- V_O defect in amorphous InGaZnO4, sample #7, 168 atoms: DD-PBE0 (remark: a learned potential made the glass; not checked against measurements) transition level below conduction band (+2/0, between each charge's most stable site) 0.14 eV